Relaxed structures from a DFT study of these cases:
- Al on Si's site with added H near the interface of nitrided SiO2 on 4H-SiC(11-20)
- Al on Si's site near the interface of nitrided SiO2 on 4H-SiC(11-20)

They can include metastable forms and reference structures, such as a clean host or a free molecule. Learned potentials proposed many of the starting structures, and made any amorphous part.

A periodic cell (AlC68H5N12O60Si106, charge -2), relaxed in r2SCAN:
252
Lattice="10.6618 0 0 0 10.0772 0 0.2082 1.0451 27.3764" pbc="T T T"
Si 2.634 0.185 0.601
C 2.72 2.147 0.56
Si 0.944 2.896 0.636
Si 8.016 0.418 0.725
Si 9.947 5.401 0.676
Si 6.199 7.831 0.71
C 6.302 9.706 0.699
Si 6.262 2.869 0.781
N 0.873 4.659 0.848
Si 4.585 5.303 0.778
Si 0.937 7.855 0.774
N 1.004 9.619 0.848
N 7.848 2.169 0.904
N 6.209 4.622 0.892
N 4.623 7.055 0.903
N 10.009 7.152 0.893
C 0.037 2.143 2.128
C 8.931 4.684 2.117
C 7.203 7.187 2.148
C 3.616 9.675 2.127
Si 0.073 0.253 2.172
Si 5.374 0.279 2.202
C 5.343 2.162 2.24
Si 3.578 2.76 2.203
Si 8.907 2.793 2.176
C 3.579 4.658 2.216
Si 1.815 5.288 2.204
Si 7.161 5.3 2.197
C 1.873 7.169 2.22
Si 3.645 7.769 2.21
Si 8.979 7.814 2.18
C 8.96 9.716 2.153
Si 2.716 0.234 3.717
Si 8.066 0.264 3.738
C 2.689 2.134 3.722
C 8.06 2.167 3.745
Si 0.913 2.767 3.725
C 0.931 4.66 3.743
Si 9.818 5.299 3.728
C 9.828 7.201 3.744
Si 6.296 7.815 3.734
C 0.935 9.703 3.738
C 6.283 9.707 3.726
Si 6.266 2.783 3.763
C 6.281 4.677 3.752
Si 4.49 5.29 3.764
C 4.514 7.192 3.763
Si 0.955 7.809 3.759
Si 0.057 0.255 5.29
Si 5.391 0.255 5.281
C 0.045 2.149 5.27
C 5.376 2.151 5.28
Si 3.594 2.766 5.279
Si 8.933 2.777 5.293
C 3.599 4.657 5.284
C 8.935 4.667 5.266
Si 1.822 5.289 5.289
Si 7.159 5.3 5.291
C 1.838 7.186 5.284
C 7.172 7.194 5.266
Si 3.617 7.812 5.297
Si 8.947 7.816 5.289
C 3.61 9.701 5.263
C 8.941 9.705 5.275
C 2.71 2.148 6.813
C 8.043 2.154 6.821
Si 0.934 2.772 6.822
Si 6.264 2.776 6.825
C 0.937 4.661 6.817
C 6.27 4.666 6.816
Si 4.492 5.293 6.831
Si 9.825 5.297 6.822
C 4.5 7.189 6.823
C 9.833 7.191 6.814
Si 0.948 7.811 6.829
Si 6.277 7.816 6.815
C 0.943 9.701 6.825
C 6.272 9.704 6.813
Si 2.72 10.331 6.826
Si 8.05 10.335 6.829
C 5.374 2.15 8.34
C 8.933 4.664 8.349
C 1.84 7.188 8.347
C 7.164 7.195 8.326
C 10.707 2.148 8.351
Si 3.599 2.773 8.368
Si 8.929 2.775 8.374
C 3.602 4.662 8.354
Si 1.827 5.293 8.365
Si 7.157 5.303 8.362
Si 3.617 7.811 8.379
Si 8.941 7.812 8.362
C 3.607 9.702 8.361
C 8.938 9.703 8.358
Si 5.386 10.333 8.372
Si 10.715 10.331 8.383
C 2.704 2.146 9.898
C 8.036 2.152 9.902
Si 0.926 2.767 9.907
Si 6.258 2.782 9.884
C 0.933 4.655 9.887
C 6.269 4.665 9.878
Si 4.497 5.297 9.903
Si 9.819 5.296 9.903
C 4.508 7.192 9.904
C 9.846 7.189 9.874
Si 0.952 7.808 9.896
Si 6.294 7.811 9.901
C 0.944 9.699 9.922
C 6.273 9.705 9.898
Si 2.723 10.327 9.928
Si 8.048 10.332 9.918
C 10.691 2.14 11.429
C 5.372 2.172 11.389
Si 3.586 2.778 11.449
C 3.611 4.664 11.422
C 8.922 4.654 11.432
Si 1.83 5.283 11.43
Si 7.151 5.326 11.425
C 1.839 7.188 11.404
C 7.211 7.18 11.351
Si 8.949 7.807 11.426
C 8.931 9.707 11.45
Si 8.912 2.766 11.467
Si 3.626 7.804 11.477
C 3.611 9.709 11.465
Si 5.405 10.348 11.467
Si 10.707 10.318 11.489
C 9.891 7.184 12.943
C 2.64 2.151 13.007
C 8.019 2.16 13.036
Si 0.877 2.728 13.003
Si 6.235 2.814 12.952
C 0.924 4.636 12.964
C 6.264 4.691 12.981
Si 4.468 5.32 12.997
Si 9.84 5.299 12.951
C 4.457 7.164 13.02
Si 0.986 7.796 12.976
Al 6.306 7.819 13.029
C 6.28 9.813 13.023
Si 2.707 10.341 13.026
Si 8.047 10.324 13.038
C 0.947 9.684 13.079
N 5.155 2.243 14.171
N 10.575 1.998 14.317
N 3.46 4.645 14.295
N 1.962 7.128 14.267
N 7.411 7.064 14.304
Si 3.596 2.906 14.432
Si 1.868 5.391 14.409
Si 7.267 5.37 14.445
N 9.003 9.581 14.356
Si 5.337 10.571 14.436
Si 8.996 2.772 14.536
C 9.022 4.657 14.533
Si 3.572 7.816 14.504
Si 8.943 7.8 14.457
C 3.653 9.7 14.513
Si 10.589 10.323 14.574
H 3.123 10.051 15.409
O 6.459 4.84 15.741
O 0.928 5.115 15.733
O 9.732 7.111 15.742
O 6.171 0.614 15.789
H 8.421 2.276 15.803
O 3.063 2.476 15.932
Si 9.993 5.494 15.898
O 4.121 7.232 15.925
H 6.588 8.457 16.091
O 0.436 9.881 16.092
Si 6.462 9.644 17.022
O 4.165 4.543 17.08
Si 5.758 4.85 17.173
Si 3.335 3.2 17.373
O 9.526 5.038 17.387
Si 4.666 7.44 17.442
O 8.028 9.414 17.535
Si 0.576 9.918 17.724
O 5.822 6.34 17.791
O 5.13 8.938 17.753
O 6.434 3.672 18.043
O 0.444 1.395 18.137
O 1.926 3.535 18.081
O 6.38 0.906 18.153
O 2.021 9.36 18.203
O 4.211 2.33 18.425
O 3.437 7.19 18.502
Si 5.836 2.28 18.657
O 10.195 9.12 18.692
Si 0.951 2.64 18.999
Si 9.855 4.996 18.96
Si 8.603 9.329 19.007
O 0.422 6.007 19.299
Si 2.786 8.43 19.295
O 10.314 3.511 19.415
O 7.914 8.049 19.762
O 8.601 5.481 19.883
O 8.379 10.579 20.043
O 3.924 9.266 20.078
O 6.308 2.35 20.225
O 1.8 2.174 20.295
O 1.788 7.881 20.47
Si 0.659 6.771 20.705
Si 8.426 6.874 20.718
Si 7.215 1.208 20.926
O 9.898 7.362 21.228
Si 4.579 9.775 21.44
O 6.16 10.137 21.44
Si 2.371 1.828 21.739
O 3.764 1.04 21.82
O 1.044 5.7 21.881
O 7.456 6.637 21.997
O 8.025 1.966 22.141
O 1.199 0.972 22.483
O 2.672 3.156 22.632
O 9.665 4.132 22.64
O 4.311 8.615 22.55
O 6.992 4.237 22.949
Si 8.309 3.284 23.024
Si 0.179 5.16 23.137
Si 6.847 5.821 23.263
O 5.313 6.33 23.556
Si 4.952 7.907 23.835
O 10.204 6.377 23.971
O 6.409 8.549 24.062
Si 1.034 10.851 24.071
Si 2.318 3.394 24.185
O 1.192 4.532 24.228
O 10.145 10.741 24.443
O 1.907 9.588 24.538
O 8.585 2.811 24.567
O 7.704 6.015 24.642
O 1.665 2.061 24.832
O 7.571 10.54 25.026
O 3.595 3.769 25.089
Si 9.112 6.675 25.098
O 4.025 8.239 25.142
O 8.906 8.278 25.051
Si 8.901 1.359 25.189
Si 7.448 8.95 25.198
Si 2.862 9.181 25.774
Si 4.038 4.011 26.617
O 9.538 6.139 26.571
O 6.921 8.414 26.625
O 3.399 10.504 26.617
O 9.175 1.344 26.779
O 5.592 3.492 26.826
H 0.413 3.633 26.775
O 4.109 5.639 26.844
O 1.901 8.377 26.802
H 5.971 11.096 27.185

A periodic cell (AlC68H5N12O60Si106, charge -2), relaxed in r2SCAN:
252
Lattice="10.6618 0 0 0 10.0772 0 0.2082 1.0451 27.3764" pbc="T T T"
Si 2.635 0.172 0.596
C 2.72 2.135 0.556
Si 0.945 2.885 0.633
Si 8.014 0.407 0.722
Si 9.95 5.39 0.674
Si 6.197 7.82 0.708
C 6.3 9.694 0.696
Si 6.261 2.858 0.778
N 0.875 4.647 0.847
Si 4.584 5.291 0.775
Si 0.936 7.844 0.766
N 1.003 9.608 0.842
N 7.847 2.157 0.901
N 6.208 4.611 0.89
N 4.621 7.043 0.9
N 10.009 7.141 0.889
C 0.036 2.132 2.124
C 8.93 4.673 2.114
C 7.202 7.176 2.145
C 3.615 9.664 2.123
C 8.958 9.705 2.149
Si 0.072 0.242 2.167
Si 5.372 0.268 2.197
C 5.342 2.151 2.237
Si 3.577 2.749 2.2
Si 8.906 2.782 2.172
C 3.579 4.647 2.214
Si 1.815 5.277 2.203
Si 7.16 5.289 2.195
C 1.871 7.158 2.214
Si 3.643 7.757 2.207
Si 8.977 7.803 2.176
Si 2.714 0.224 3.712
Si 8.064 0.253 3.734
C 2.687 2.123 3.719
C 8.058 2.157 3.742
Si 0.912 2.757 3.721
C 0.929 4.65 3.741
Si 9.816 5.288 3.725
C 9.826 7.19 3.74
Si 6.294 7.804 3.731
C 0.933 9.692 3.732
C 6.281 9.697 3.721
Si 6.265 2.772 3.761
C 6.28 4.666 3.751
Si 4.489 5.279 3.762
C 4.512 7.181 3.759
Si 0.953 7.799 3.753
Si 0.054 0.244 5.284
Si 5.388 0.245 5.274
C 0.042 2.139 5.266
C 5.374 2.141 5.279
Si 3.592 2.756 5.276
Si 8.931 2.767 5.29
C 3.597 4.646 5.283
C 8.932 4.657 5.265
Si 1.819 5.278 5.287
Si 7.157 5.289 5.291
C 1.835 7.176 5.279
C 7.169 7.183 5.263
Si 3.615 7.802 5.293
Si 8.944 7.805 5.285
C 3.608 9.691 5.257
C 8.939 9.695 5.27
C 2.708 2.138 6.811
C 8.04 2.144 6.819
Si 0.931 2.762 6.819
Si 6.261 2.767 6.825
C 0.934 4.651 6.815
C 6.267 4.656 6.817
Si 4.489 5.283 6.83
Si 9.821 5.287 6.821
C 4.497 7.179 6.82
C 9.829 7.181 6.81
Si 0.945 7.802 6.823
Si 6.274 7.805 6.811
C 0.94 9.691 6.818
C 6.269 9.694 6.804
Si 2.716 10.321 6.819
Si 8.047 10.325 6.822
C 5.372 2.142 8.343
C 10.703 2.139 8.348
C 8.929 4.654 8.35
C 1.836 7.178 8.341
C 7.16 7.184 8.324
Si 3.596 2.764 8.367
Si 8.926 2.765 8.373
C 3.598 4.653 8.354
Si 1.823 5.284 8.363
Si 7.153 5.293 8.366
Si 3.612 7.802 8.374
Si 8.936 7.802 8.358
C 3.603 9.693 8.352
C 8.935 9.693 8.351
Si 5.382 10.324 8.359
Si 10.711 10.322 8.374
C 2.702 2.139 9.899
C 8.033 2.142 9.901
Si 0.924 2.759 9.903
Si 6.255 2.775 9.891
C 0.928 4.647 9.886
C 6.264 4.657 9.887
Si 4.492 5.289 9.905
Si 9.814 5.285 9.905
C 4.502 7.184 9.901
C 9.84 7.179 9.87
Si 0.946 7.799 9.887
Si 6.288 7.799 9.899
C 0.939 9.69 9.91
C 6.269 9.695 9.877
Si 2.717 10.319 9.917
Si 8.044 10.323 9.909
C 10.694 2.131 11.427
C 5.368 2.169 11.402
C 8.916 4.642 11.437
C 3.605 4.659 11.425
Si 1.824 5.277 11.43
Si 7.145 5.312 11.441
C 1.831 7.18 11.392
C 7.204 7.164 11.351
Si 8.94 7.796 11.42
C 3.604 9.702 11.449
C 8.929 9.697 11.437
Si 5.397 10.341 11.433
Si 3.584 2.775 11.452
Si 8.911 2.756 11.467
Si 3.619 7.795 11.475
Si 10.704 10.31 11.476
C 9.878 7.173 12.937
C 2.651 2.149 13.019
C 8.02 2.148 13.036
Si 0.882 2.725 13.002
Si 6.238 2.797 12.976
C 0.917 4.628 12.966
C 6.258 4.682 13.018
Si 4.461 5.316 13.005
Si 9.83 5.289 12.959
C 4.444 7.157 13.022
Si 0.973 7.786 12.959
Al 6.296 7.805 13.023
C 6.277 9.794 12.957
Si 2.702 10.338 13.008
Si 8.044 10.31 13.021
C 0.943 9.678 13.061
N 5.19 2.194 14.231
N 1.939 7.114 14.241
N 10.574 1.998 14.31
N 3.462 4.632 14.302
N 7.392 7.089 14.335
N 9.006 9.573 14.342
Si 1.865 5.383 14.412
Si 5.339 10.503 14.37
Si 8.994 2.769 14.535
Si 3.619 2.893 14.456
C 9.007 4.657 14.549
Si 7.246 5.385 14.5
Si 3.539 7.812 14.508
Si 8.942 7.794 14.453
C 3.644 9.698 14.485
Si 10.588 10.322 14.552
H 3.132 10.061 15.387
O 6.346 10.316 15.6
O 0.926 5.104 15.735
O 9.726 7.105 15.743
H 8.42 2.262 15.799
O 6.461 4.908 15.834
Si 9.994 5.487 15.91
O 3.111 2.503 15.972
O 3.971 7.294 15.965
O 0.436 9.895 16.068
H 6.087 8.085 16.337
O 4.181 4.624 17.119
Si 6.37 9.998 17.161
Si 5.749 5.047 17.275
Si 4.92 7.742 17.274
Si 3.372 3.272 17.394
O 9.544 5.023 17.404
O 7.773 9.318 17.586
Si 0.554 9.931 17.699
O 6.578 1.403 17.813
O 5.023 9.365 17.791
O 5.86 6.497 17.9
O 0.421 1.403 18.135
O 1.947 3.534 18.099
O 1.968 9.381 18.224
O 6.427 3.972 18.278
O 3.667 7.407 18.428
O 4.269 2.415 18.452
O 10.088 9.126 18.564
Si 5.877 2.519 18.689
Si 0.981 2.62 19.007
Si 9.895 4.975 18.974
Si 8.53 9.268 18.988
O 0.467 5.983 19.286
Si 2.86 8.481 19.251
O 10.352 3.494 19.445
O 7.922 8.002 19.798
O 8.661 5.454 19.925
O 8.285 10.55 19.975
O 3.854 9.425 20.125
O 6.291 2.3 20.239
O 1.849 2.122 20.284
O 1.88 7.832 20.413
Si 0.729 6.761 20.681
Si 8.49 6.849 20.748
Si 7.206 1.182 20.953
O 9.969 7.38 21.193
Si 4.554 9.804 21.497
O 6.15 10.136 21.494
Si 2.374 1.826 21.758
O 1.074 5.699 21.882
O 3.779 1.068 21.968
O 7.538 6.625 22.041
O 8.064 1.95 22.119
O 1.185 0.971 22.48
O 4.306 8.586 22.548
O 2.619 3.185 22.622
O 9.703 4.11 22.637
O 7.025 4.218 22.936
Si 8.344 3.268 23.014
Si 0.201 5.162 23.133
Si 6.875 5.8 23.272
O 5.336 6.308 23.542
Si 4.956 7.881 23.831
O 10.19 6.373 23.948
O 6.407 8.532 24.062
Si 1.038 10.844 24.069
Si 2.307 3.401 24.188
O 1.199 4.558 24.253
O 1.927 9.589 24.528
O 10.152 10.709 24.452
O 8.605 2.787 24.555
O 7.705 5.983 24.668
O 1.651 2.065 24.826
O 7.574 10.523 25.019
O 3.598 3.753 25.083
Si 9.116 6.658 25.097
O 4.027 8.213 25.139
O 8.903 8.259 25.051
Si 8.908 1.337 25.187
Si 7.447 8.934 25.197
Si 2.869 9.167 25.767
Si 4.039 3.998 26.613
O 9.556 6.124 26.565
O 6.919 8.402 26.623
O 3.404 10.489 26.615
O 9.174 1.33 26.777
O 5.592 3.48 26.823
H 0.411 3.623 26.773
O 4.109 5.626 26.84
O 1.898 8.368 26.792
H 5.97 11.084 27.18

A periodic cell (AlC68H5N12O60Si106, charge -1, net moment 1 μB), relaxed in r2SCAN:
252
Lattice="10.6618 0 0 0 10.0772 0 0.2082 1.0451 27.3764" pbc="T T T"
Si 2.639 0.175 0.602
C 2.727 2.134 0.557
Si 0.952 2.884 0.638
Si 8.016 0.403 0.73
Si 9.955 5.39 0.685
Si 6.197 7.82 0.715
C 6.304 9.692 0.698
Si 6.27 2.857 0.781
N 0.881 4.648 0.844
Si 4.59 5.289 0.778
Si 0.935 7.845 0.776
N 1.008 9.609 0.844
N 7.858 2.154 0.9
N 6.216 4.61 0.888
N 4.623 7.043 0.9
N 10.008 7.141 0.891
C 0.044 2.13 2.125
C 8.936 4.672 2.115
C 7.206 7.175 2.147
C 3.622 9.664 2.121
Si 0.077 0.243 2.173
Si 5.378 0.268 2.201
C 5.35 2.15 2.238
Si 3.586 2.749 2.202
Si 8.916 2.782 2.177
C 3.586 4.644 2.214
Si 1.823 5.276 2.205
Si 7.167 5.287 2.196
C 1.876 7.156 2.215
Si 3.645 7.758 2.212
Si 8.981 7.803 2.18
C 8.965 9.703 2.15
Si 2.721 0.219 3.711
Si 8.075 0.253 3.734
C 2.695 2.121 3.721
C 8.065 2.154 3.742
Si 0.917 2.759 3.722
C 0.939 4.649 3.742
Si 9.826 5.281 3.724
C 9.832 7.186 3.745
Si 6.3 7.803 3.733
C 0.94 9.691 3.736
C 6.289 9.694 3.725
Si 6.276 2.771 3.76
C 6.29 4.664 3.753
Si 4.496 5.28 3.761
C 4.52 7.179 3.762
Si 0.962 7.799 3.755
Si 0.062 0.246 5.28
Si 5.395 0.244 5.272
C 0.052 2.137 5.27
C 5.384 2.138 5.279
Si 3.603 2.757 5.275
Si 8.943 2.767 5.282
C 3.608 4.646 5.284
C 8.942 4.654 5.268
Si 1.832 5.277 5.28
Si 7.169 5.288 5.29
C 1.842 7.174 5.286
C 7.177 7.181 5.268
Si 3.62 7.802 5.287
Si 8.95 7.805 5.285
C 3.616 9.69 5.26
C 8.948 9.693 5.272
C 2.717 2.136 6.812
C 8.05 2.142 6.82
Si 0.944 2.762 6.81
Si 6.269 2.767 6.819
C 0.946 4.65 6.818
C 6.278 4.653 6.819
Si 4.501 5.275 6.822
Si 9.832 5.287 6.814
C 4.506 7.175 6.824
C 9.84 7.178 6.815
Si 0.954 7.801 6.821
Si 6.283 7.805 6.808
C 0.95 9.689 6.824
C 6.279 9.692 6.809
Si 2.727 10.321 6.812
Si 8.056 10.322 6.815
C 5.383 2.138 8.349
C 10.716 2.137 8.349
Si 7.17 5.289 8.349
C 1.846 7.177 8.349
C 7.169 7.18 8.337
Si 8.945 7.802 8.346
Si 5.391 10.322 8.346
Si 3.61 2.765 8.352
Si 8.94 2.766 8.364
C 3.611 4.652 8.357
C 8.943 4.652 8.35
Si 1.837 5.284 8.356
Si 3.62 7.802 8.363
C 3.614 9.691 8.353
C 8.946 9.691 8.354
Si 10.721 10.322 8.364
C 2.714 2.138 9.901
C 8.044 2.139 9.903
Si 0.934 2.76 9.891
Si 6.269 2.772 9.878
C 0.944 4.645 9.889
C 6.277 4.654 9.889
Si 4.5 5.289 9.894
Si 9.831 5.274 9.886
C 4.511 7.182 9.906
C 9.85 7.174 9.875
Si 0.956 7.8 9.879
Si 6.297 7.796 9.89
C 0.95 9.689 9.916
C 6.281 9.691 9.882
Si 2.726 10.319 9.899
Si 8.056 10.323 9.893
C 10.711 2.129 11.433
C 5.38 2.17 11.411
Si 3.595 2.777 11.44
Si 8.931 2.753 11.443
C 8.932 4.637 11.437
C 3.618 4.659 11.428
Si 1.836 5.274 11.412
Si 7.164 5.297 11.418
C 1.83 7.179 11.41
C 7.225 7.153 11.371
Si 3.618 7.798 11.448
Si 8.957 7.799 11.398
C 3.612 9.702 11.447
C 8.943 9.694 11.439
Si 5.404 10.346 11.409
Si 10.719 10.311 11.461
Si 9.842 5.277 12.939
Al 6.277 7.834 12.938
C 6.292 9.799 12.948
C 8.037 2.146 13.036
C 2.671 2.151 13.029
Si 0.901 2.728 12.99
Si 6.25 2.774 12.971
C 0.929 4.632 12.97
C 6.269 4.673 13.016
Si 4.464 5.303 12.986
C 4.457 7.152 13.013
C 9.867 7.164 12.95
Si 0.987 7.789 12.965
Si 2.707 10.343 12.987
Si 8.062 10.315 12.995
C 0.952 9.678 13.073
N 10.595 2.013 14.322
N 5.228 2.171 14.279
N 3.483 4.634 14.318
N 1.959 7.118 14.275
Si 1.875 5.374 14.404
N 7.354 7.142 14.449
Si 9.033 7.841 14.444
N 9.023 9.59 14.358
Si 5.34 10.48 14.351
Si 9.01 2.757 14.523
Si 3.639 2.887 14.454
Si 7.261 5.29 14.464
Si 3.554 7.827 14.455
C 3.641 9.698 14.472
Si 10.618 10.344 14.549
C 9.017 4.661 14.551
H 6.898 7.457 15.309
H 3.127 10.062 15.372
O 6.313 10.075 15.587
O 0.932 5.118 15.741
H 8.433 2.269 15.798
O 6.462 4.94 15.826
O 9.717 7.119 15.76
Si 10.005 5.492 15.914
O 4.184 7.344 15.895
O 3.131 2.529 15.991
O 0.449 9.914 16.082
O 4.135 4.694 17.138
Si 5.715 5.058 17.235
Si 6.359 10.026 17.167
Si 3.315 3.324 17.4
O 9.534 5.064 17.41
Si 4.601 7.611 17.426
O 7.733 9.323 17.591
O 5.821 6.586 17.75
O 5.104 9.132 17.653
Si 0.519 9.982 17.709
O 6.402 1.427 17.767
O 0.37 1.448 18.141
O 1.887 3.581 18.086
O 6.381 4.016 18.268
O 1.937 9.447 18.283
O 4.202 2.506 18.5
O 3.396 7.337 18.465
O 10.057 9.149 18.553
Si 5.807 2.572 18.712
Si 0.935 2.666 19.02
Si 9.868 5.029 18.987
Si 8.507 9.281 19.003
O 0.426 6.054 19.315
Si 2.727 8.515 19.349
O 10.315 3.547 19.455
O 7.878 8.023 19.798
O 8.61 5.495 19.908
O 8.246 10.592 19.931
O 3.93 9.312 20.07
O 6.28 2.324 20.221
O 1.808 2.161 20.28
O 1.774 7.915 20.514
Si 0.65 6.79 20.745
Si 8.423 6.866 20.773
Si 7.192 1.205 20.958
O 9.89 7.407 21.234
Si 4.552 9.777 21.481
O 6.139 10.143 21.455
O 3.744 1.044 21.842
Si 2.347 1.836 21.754
O 1.029 5.707 21.894
O 7.453 6.628 22.032
O 8.047 1.967 22.106
O 1.175 0.968 22.47
O 4.298 8.58 22.535
O 2.645 3.17 22.626
O 9.682 4.11 22.633
O 7.001 4.221 22.929
Si 8.323 3.277 23.031
Si 0.176 5.151 23.161
Si 6.835 5.796 23.296
O 5.297 6.304 23.551
Si 4.936 7.881 23.845
O 10.166 6.363 23.96
O 6.391 8.529 24.048
Si 1.023 10.841 24.07
Si 2.318 3.395 24.2
O 1.202 4.546 24.241
O 10.132 10.722 24.425
O 1.914 9.587 24.517
O 8.583 2.786 24.557
O 7.688 5.981 24.667
O 1.647 2.06 24.813
O 8.881 8.26 25.031
O 7.559 10.525 24.989
O 3.605 3.75 25.085
Si 9.096 6.661 25.117
O 4.003 8.222 25.131
Si 8.892 1.332 25.19
Si 7.427 8.938 25.194
Si 2.849 9.176 25.776
Si 4.048 3.998 26.625
O 9.545 6.128 26.572
O 6.903 8.406 26.615
O 3.394 10.497 26.604
O 9.164 1.314 26.77
O 5.603 3.479 26.82
H 0.421 3.62 26.775
O 4.119 5.628 26.834
O 1.882 8.371 26.788
H 5.971 11.087 27.187
